Computed values

Crystal & Symmetry & Functional & Result \\
\hline
Ge$_2$Hf$_3$Pd$_4$Si$_2$ & Immm & r²SCAN & unscreened Drude ħω_p 1.86 eV; minimum Drude plasma frequency over polarization directions 1.15 eV; ħω of the lowest plasmon 18.23 eV; solar absorptance at zero transmittance 48 %; daylight transmittance of a 10 nm film 24 %; width of the hyperbolic region 0.00 eV \\
Nb$_2$Si$_2$Y & I4/mmm & r²SCAN & unscreened Drude ħω_p 4.08 eV; minimum Drude plasma frequency over polarization directions 2.70 eV; ħω of the lowest plasmon 17.74 eV; solar absorptance at zero transmittance 46 %; daylight transmittance of a 10 nm film 19 %; width of the hyperbolic region 0.00 eV \\
Pd$_2$PtTa & I4/mmm & r²SCAN & unscreened Drude ħω_p 4.58 eV; minimum Drude plasma frequency over polarization directions 4.13 eV; ħω of the lowest plasmon 22.35 eV; solar absorptance at zero transmittance 47 %; daylight transmittance of a 10 nm film 15 %; width of the hyperbolic region 0.00 eV \\
NbZnZr$_2$ & P4/mmm & r²SCAN & unscreened Drude ħω_p 5.13 eV; minimum Drude plasma frequency over polarization directions 4.08 eV; ħω of the lowest plasmon 16.85 eV; solar absorptance at zero transmittance 38 %; daylight transmittance of a 10 nm film 23 %; width of the hyperbolic region 0.00 eV \\
MgNiCu & Imma & r²SCAN & unscreened Drude ħω_p 5.30 eV; minimum Drude plasma frequency over polarization directions 5.02 eV; ħω of the lowest plasmon 11.06 eV; negative of the ratio of the real to the imaginary part of the permittivity at 633 nm 0.64; solar absorptance at zero transmittance 31 %; daylight transmittance of a 10 nm film 27 % \\
SmPd2Ge2 & I4/mmm & r²SCAN & unscreened Drude ħω_p 5.47 eV; minimum Drude plasma frequency over polarization directions 4.66 eV; ħω of the lowest plasmon 14.81 eV; negative of the ratio of the real to the imaginary part of the permittivity at 633 nm 0.40; solar absorptance at zero transmittance 42 %; daylight transmittance of a 10 nm film 46 % \\
AuCa$_2$Ni & Amm2 & r²SCAN & unscreened Drude ħω_p 3.95 eV; minimum Drude plasma frequency over polarization directions 2.88 eV; ħω of the lowest plasmon 7.52 eV; negative of the ratio of the real to the imaginary part of the permittivity at 633 nm 0.25; solar absorptance at zero transmittance 42 %; daylight transmittance of a 10 nm film 32 % \\
ScTaNb4 & P-1 & r²SCAN & unscreened Drude ħω_p 4.89 eV; minimum Drude plasma frequency over polarization directions 3.93 eV; ħω of the lowest plasmon 19.71 eV; negative of the ratio of the real to the imaginary part of the permittivity at 633 nm 0.56; solar absorptance at zero transmittance 33 %; daylight transmittance of a 10 nm film 24 % \\